First-principles data

Formula, Symmetry, Case, Theory, Remark, Result
tetragonal AgGa2AsSe2, I-4m2, "substitutional strontium on the silver site (Sr_Ag), in the growth that favours it most", r²SCAN+rVV10 with HSE06 band edges, -, formation energy ΔEf with the Fermi level at the center of the bandgap 1.65 eV
NaErS2, R-3m, Er vacancy, r²SCAN with HSE06 band edges, further charges may be stable; 4f levels left out, (+/3+) CTL above the VBM 0.37 eV; (+/3+) CTL below the CBM 2.88 eV; (2−/+) CTL above the VBM 1.13 eV; (2−/+) CTL below the CBM 2.13 eV; (3−/2−) CTL above the VBM 1.44 eV; (3−/2−) CTL below the CBM 1.81 eV
cubic ordered CdTe0.875Se0.125, F-43m, substitutional fluorine on the selenium site (F_Se), HSE06, further charges may be stable, (−/+) CTL above the VBM 1.34 eV; (−/+) CTL below the CBM 0.06 eV
LaRu2Ge2, I4/mmm, "(101) surface, ending in Ge over Ru", r2SCAN, -, direction-averaged surface stress (tensile positive) 0.6 N/m